Computed values

[RPBE] Mo-site Al at the symmetric tilt grain boundary with (114) boundary plane and [1-10] tilt axis in C11b MoSi2, Γ = 1/0.81 atoms/nm² (remark: not checked against measurements): segregation energy from a substitutional site in bulk MoSi2 (negative if bound) (most stable site) = -1.31 eV